[PBEsol+D3(BJ)] BrF5 (Cmc21): lowest optical phonon at the zone centre (negative if imaginary) = -58.26 cm⁻¹
[HSE06 hybrid DFT] ordered Sn0.25Si0.75 (Cm), -1.5% (001) biaxial strain: computed smallest direct gap = 1.085 eV, energy relative to the unstrained cell = 5.446 meV/atom, mean in-plane stress, positive in tension = -2.539 GPa
[r2SCAN meta-GGA] GaAlBP3 (P3m1), under 4 GPa pressure (remark: without LO-TO splitting): highest zone-center phonon = 731 cm-1
[DFT (PBEsol)] Ti3Mo3Si4 (Amm2): formation energy = -0.67 eV/atom